DFT results

With LAK on r²SCAN geometries, we obtain for a Zn atom (bonded to 4 O; 2.82 Å from the defect) at interstitial H (charge -1; as H on metal; nearest metals Zn at 1.7 Å, Ga at 1.7 Å, Zn at 2.8 Å, Ga at 3.1 Å and Ga at 3.1 Å) in a-GaZnO (Ga:Zn = 5:1) (remark: such values missed their lab check; a learned potential made the glass; usually not the lowest form at this charge) a quadrupole coupling C_Q of ⁶⁷Zn of -17.3 MHz. With r2SCAN, we obtain for F_O-Vac_Si in zircon (ZrSiO4) (q = -3) a Bader charge of Zr (one atom 4.0 Å from the defect's centre) of 2.68 e and a Bader charge of O (one atom 4.6 Å from the defect's centre) of -1.52 e. With rev-vdW-DF2//r²SCAN+rVV10, we obtain for the reaction O-Ti(NMe2)3* + H2O → O-Ti(NMe2)2(OH)* + HNMe2 (co-reactant's ligand exchange; following O-H* + Ti(NMe2)4 → O-Ti(NMe2)3* + HNMe2; the grafted Ti is bonded to two O of the surface) on hydroxylated monoclinic ZrO2(-111), with 4.5 bridging OH per nm² (1.33 nm² cell) (remark: not checked against measurements; includes a rearrangement after desorption) a desorption energy of the gaseous product of -0.17 eV. Calculations on V_Ga at the As core of the perfect 60° dislocation in GaAs (gallium arsenide) (space group No. 216) (Burgers vector 1/2⟨110⟩, line along ⟨110⟩, glide plane (111), core structure: glide set, with a 5/7 ring and a single period, one defect per 16.0 Å of line) with HSE06 on r²SCAN geometries (remark: the same calculation in r2SCAN missed its lab check in Si; includes the potential of a charged line, which depends on the cell) yield a binding energy to the dislocation (positive if they attract, Fermi level at mid-gap, charge +1 at the core and -2 in the bulk) of 2.14 eV, a binding energy to the dislocation (positive if they attract, charge +1) of 2.64 eV and a binding energy to the dislocation (positive if they attract, charge -1) of 2.31 eV. Calculations on Mg_Ga-Li_i in wurtzite gallium nitride (charge 0, atom: Li with 3 N at 1.94 to 2.00 Å, 1 Mg at 2.30 Å and 5 Ga at 2.32 to 2.46 Å, part of the defect) with HSE06 ΔSCF on r²SCAN geometries (remark: such values missed their lab check, which had only other elements) yield a core-level Li 1s binding-energy shift (relative to Li on Ga's site at charge -2) of 3.54 eV. With r²SCAN ΔSCF on r²SCAN+rVV10 geometries, we obtain for a surface Ir atom (bonded to 9 Ir, and to F of the adsorbate; level with the adsorbate-free surface's top heavy atom; Ir-Ir 2.69 to 2.75 Å, Ir-adsorbate F 1.94 Å) beside the adsorbed product of the step WF6 → WF5* + F* on pristine iridium (111) substrate (adsorbed at an areal density of 0.98/nm²) (remark: its lab check passed, but had no case like this; the product may have lower forms) a core-level Ir 4f7/2 binding energy (from the Fermi level, calibrated to one measured line) of 60.94 eV, a core-level Ir 4f7/2 binding-energy shift (relative to the substrate's own line) of 0.14 eV, an initial-state part of the Ir 4f7/2 shift (relative to the substrate's own line) of 0.14 eV and a final-state (screening) part of the Ir 4f7/2 shift (relative to the substrate's own line) of 0.00 eV. With r2SCAN, we obtain for Cu_Zn-S_O in wurtzite zinc oxide (lowest formation energy configuration for each q) (remark: not checked against measurements) a lowest principal value of the elastic dipole (positive if it expands the crystal) (charge +2, Fermi level at the valence band top) of 15.3 eV, a middle principal value of the elastic dipole (positive if it expands the crystal) (charge +2, Fermi level at the valence band top) of 22.5 eV and a highest principal value of the elastic dipole (positive if it expands the crystal) (charge +2, Fermi level at the valence band top) of 23.9 eV. Calculations on an O atom (neighbours Ga at 1.83 Å (which has 4 O), Zn at 1.90 Å (4 O), In at 2.15 Å (5 O); 3.08 Å from the defect) at interstitial H (charge -1; as H on metal; nearest metals Zn at 1.6 Å, Zn at 1.8 Å, Zn at 3.0 Å, Zn at 3.6 Å and Ga at 3.7 Å) in amorphous In-Ga-Zn oxide (In:Ga:Zn = 3:1:2) with HSE06 ΔSCF on r²SCAN geometries (remark: not checked against measurements; a learned potential made the glass; usually not the lowest form at this charge; includes a lasting rearrangement of the glass; without the cell's charged background, about 0.2 eV higher per unit of positive charge) yield a core-level O 1s binding-energy shift (relative to its element's mean in the defect-free film) of 0.20 eV. Calculations on the reaction Ni(acac)2* → Ni(CH3C(O)CC(CH3)O)(acac)* + H* on Al/Ni-terminated NiAl(110) precovered with 3.0 C2H5 per nm² (1.64 nm² cell, acac: acetylacetonate) with RPBE//rev-vdW-DF2 (remark: any barrier to entering the layer is left out) yield an energy of the transition state relative to the gas-phase reactant of 2.89 eV. With DD-PBE0 on HSE06 geometries, we obtain for Bi_Ti in anatase titanium dioxide (space group No. 141) (charge 0, spin 1/2, about D2d symmetry, nucleus: O with 3 Ti at 1.93 to 1.95 Å, 4.83 Å from the atom with the most spin, mean of 4 alike) (remark: this charge is never the stable one) an isotropic ¹⁷O hyperfine coupling a of -1.08 MHz, an axial ¹⁷O hyperfine coupling b (A∥ = a + 2b) of -1.22 MHz, a quadrupole coupling eQVzz/h of ¹⁷O of -1.43 MHz and a net spin on the atom (in its Voronoi cell) of 0.007 electrons. With PBEsol on r²SCAN geometries, we obtain for Al dissolved in RuSi (ruthenium monosilicide) (space group No. 221) (Δμi ≤ 0 and vacancy E_f ≥ 0 as the only bounds on the rich limits, no limits from other compounds) (remark: not checked against measurements) an equilibrium activation energy of diffusion as an interstitial, from its most stable site (Ru-rich) of 9.15 eV and an equilibrium activation energy of diffusion as an interstitial, from its most stable site (Si-rich) of 8.23 eV. Calculations on a Sb atom (in C6H18ClInSbSi2; bonded to 2 Si and In) of the adsorbed product of the step O-InCl2* + Sb(SiMe3)3 → O-InCl(Sb(SiMe3)2)* + SiMe3Cl (earlier: InCl3 monomer binds at O-H and loses Cl as HCl) on silanol-terminated SiO2 (α-cristobalite, (101) face) with 4.9 single ≡Si–OH sites per nm² (adsorbed at an areal density of 0.61/nm²) with r²SCAN on r²SCAN+rVV10 geometries (remark: the product may have lower forms) yield a Bader charge of Sb (ground state) of -0.43 e.